DFT results

1. Ti6NiIn2 (space group P-62m): DFT-r2SCAN net moment 0.00 μB per atom
2. Br6KPaRb (space group P-31c): r2SCAN+rVV10 net moment 0.11 μB per atom
3. CuLaO6SbSr (space group Pc): DFT-r2SCAN net moment 0.00 μB per atom
4. O7RuSnSr3 (space group I4mm): DFT-r2SCAN net moment 0.17 μB per atom
5. Ni3S (space group C2): DFT-r2SCAN net moment 0.08 μB per atom
6. O24Os4Sr11 (space group C2/c): DFT-r2SCAN net moment 0.00 μB per atom
7. ordered Hf0.5Ti0.5Fe2 (space group F-43m): DFT-r2SCAN net moment 1.19 μB per atom
8. F8OsRb (space group P4/nmm): DFT-r2SCAN net moment 0.00 μB per atom
9. TaFe2B4 (space group Immm): DFT-r2SCAN net moment 0.00 μB per atom
10. lammerite (copper arsenate) (space group P21/c): DFT-r2SCAN net moment 0.00 μB per atom
11. Pd2Se4V (space group C2/m): DFT-r2SCAN net moment 0.00 μB per atom
12. Ag2Cl2Cs3F5 (space group I4/mmm): DFT-r2SCAN net moment 0.00 μB per atom
13. Eu5Zr3S12 (space group P-62m): DFT-r2SCAN net moment 1.65 μB per atom
14. AgCo2Ti2 (space group P4/mbm): DFT-r2SCAN net moment 0.00 μB per atom
15. B4Co19Si8 (space group C2): DFT-r2SCAN net moment 0.52 μB per atom
16. GdAlO3 (space group R-3c): DFT-r2SCAN net moment 0.00 μB per atom